DFT results

* Ho2Ru3Ga9 (Cmcm): r²SCAN theoretical density 9.09 g cm⁻³, decomposition energy ΔEd (compound minus competing phases) -8 meV per atom, N(EF) 0.43 per eV per atom
* Mg2PbN (0001) surface (P63/mmc): r²SCAN specific surface energy 0.67 J/m²